First-principles data

Crystal & Space group & Theory & Density of electronic states g(E) within roughly 0.2 eV on either side of the Fermi level [states/eV per atom] \\
\hline
RhLi$_{7}$ & Fm$\bar{3}$m, cubic & r2SCAN & 0.375 \\